Simulation summary

We ran PBEsol on r2SCAN+rVV10 geometries on an unsupported 6-cation-layer (001) slab cleaved from ferroelectric o-HfO2 (Pca21) (polar axis [001], 1 HCl added to each side of the 26 Å² surface cell, positive and negative refer to the as-cut polarization) (remark: not checked against measurements; the film left that phase as it relaxed, and what it became depends on the search; rough, as the bare film leaves this phase) and found that its E_ads per HCl on the clean slab (negative if exothermic) is -1.961 eV. When a slab model of the tetragonal ZrO2 (001) surface (P42/nmc, free-standing, 6 cation layers) (Miller indices referred to a 3.6 × 3.6 × 5.2 Å cell, 3 H2O adsorbed per 26 Å² surface cell on each side) is calculated with HSE06 on r2SCAN+rVV10 geometries (remark: the same calculation in r2SCAN+rVV10 missed its lab check; the film left that phase as it relaxed, and what it became depends on the search), the E_ads per H2O on the clean slab (negative if exothermic) is -0.916 eV. When a slab model of the tetragonal Hf0.5Zr0.5O2 (110) surface (P42/nmc, free-standing, 4 cation layers) (indexed with a = 3.6 Å, b = 3.6 Å, c = 5.2 Å, alternating Hf/Zr layers, coverage of 2 H2O per 26 Å² surface cell on each side) is calculated with HSE06 on r2SCAN+rVV10 geometries (remark: the same calculation in r2SCAN+rVV10 missed its lab check; the bare film was held to its symmetry), the E_ads per H2O on the clean slab (negative if exothermic) is -1.761 eV.